DFT results

(100)-oriented ThSbTe surface (P4/nmm, No. 129), t_film = 4.4 Å
functional: r2SCAN+SOC
WF: 4.47 eV

(001)-oriented CoNiSi surface (Pnma, No. 62), t_film = 10.5 Å
functional: DFT-PBE
WF: 4.54 eV

(11-20)-oriented AuCuSn2 surface (P-3m1, No. 164), t_film = 8.5 Å
functional: DFT (LDA)
WF: 4.76 eV

vanadium(III) oxychloride (Pmmn, No. 59), two-dimensional structure, 1-layer slab
functional: rev-vdW-DF2
WF: 5.36 eV

CoTe (P63/mmc), (10-10) surface, 10.0 Å film
functional: DFT-PBE
WF: 4.36 eV

(010)-oriented Nb3CN2 surface (Immm, No. 71), t_film = 6.6 Å
functional: DFT-PBEsol
WF: 3.38 eV

(11-20)-oriented PbSi3C4 surface (P3m1, No. 156), t_film = 4.8 Å
functional: DFT-PBEsol
WF: 4.70 eV

ordered Sn0.5Ge0.5Sb2Se4, two-dimensional structure
functional: DFT (LDA)
remark: doubtful
WF: 5.20 eV

ordered Hf0.5Zr0.5Si, (100) surface slab, ca. 11 Å thick, in the ordered crystal's own setting, outermost Zr sites occupied by Ta
functional: rSCAN
WF: 4.22 eV

titanium monosilicide, (010) surface slab, thickness ~8 Å, Zr replacing the outermost Ti atoms
functional: DFT-PBE
WF: 3.30 eV

(111)-oriented simple cubic germanium surface (Pm-3m, No. 221), t_film = 9.2 Å
functional: WC
WF: 4.47 eV
measured: Ge (Fd-3m): work function 4.8 eV (single crystal, (111) face, 300 K, cleaved surface, photoelectric)

(100)-oriented molybdenum diphosphide surface (C2/m, No. 12), t_film = 14.9 Å
functional: DFT-PBE
WF: 4.60 eV

Mg3Sn (P63/mmc), (0001) surface, 13.0 Å film
functional: DFT-PBEsol
WF: 3.65 eV

(11-20)-oriented 1H-CaAlSi surface, t_film = 10.5 Å
functional: DFT (r2SCAN)
WF: 4.24 eV

(100)-oriented HfTiN surface (Pmn21, No. 31), t_film = 7.9 Å
functional: PBE+rVV10L
WF: 3.34 eV

(11-20)-oriented ZrMoN2 surface (P-6m2, No. 187), t_film = 7.4 Å
functional: DFT-PBEsol
WF: 3.82 eV

(11-20)-oriented TaPbSe2 surface (P-6m2, No. 187), t_film = 6.8 Å
functional: AM05
WF: 4.12 eV

MoC, (11-20) film, about 7 Å thick
functional: DFT-PBEsol
WF: 4.30 eV

(10-10)-oriented hcp nickel surface (P63/mmc, No. 194), t_film = 4.2 Å
functional: vdW-DF-cx
WF: 4.89 eV
measured: Ni (Fm-3m): work function 5.2 eV

3R-CaSi2 (R-3m), (10-11) surface, 19.4 Å film
functional: DFT-PBE
WF: 3.87 eV

VReSi4, (100) surface slab, film thickness ca. 8 Å, Miller indices {001} in the underlying tetragonal lattice, Ga substitution at the outermost Si positions
functional: vdW-DF-cx
WF: 3.51 eV

(11-20)-oriented CrNi3 surface (P-6m2, No. 187), t_film = 6.2 Å
functional: DFT-PBEsol
remark: doubtful
WF: 4.47 eV

(100)-oriented ordered Zr0.5Ti0.5Si surface (Pmn21, No. 31), t_film = 3.7 Å
functional: DFT-PBEsol
WF: 4.08 eV

FeNiB2, (010) surface slab, ca. 7 Å thick, in the ordered crystal's own setting, outermost Fe sites occupied by Mn
functional: DFT-PBEsol
WF: 4.72 eV

CaPd2As2, (100) film, about 9 Å thick (on the ordered crystal's own axes), with Sb for the outermost As
functional: DFT (r2SCAN)
WF: 4.28 eV

indium, (001) surface slab, thickness ~7 Å, Al replacing the outermost In atoms
functional: DFT-PBEsol
WF: 3.81 eV

(110)-oriented ordered Ba0.5Ca0.5 surface (Pm-3m, No. 221), t_film = 16.4 Å
functional: DFT-PBEsol
WF: 2.53 eV

(0001)-oriented D019 WCo3 surface, t_film = 6.1 Å
functional: DFT-PBE
WF: 4.76 eV

(100)-oriented ordered Ba0.5Sr0.5Si2 surface (I-4m2, No. 119), t_film = 9.0 Å
functional: vdW-DF-cx
WF: 2.56 eV

(0001)-oriented Cu2ZrP2 surface (P-3m1, No. 164), t_film = 6.1 Å
functional: DFT-PBEsol
WF: 4.39 eV

(10-10)-oriented Zr3CN2 surface (P-3m1, No. 164), t_film = 8.5 Å
functional: DFT-PBE
WF: 3.59 eV

TiAl2, (010) film, about 12 Å thick, with Si for the outermost Al
functional: DFT (LDA)
WF: 4.16 eV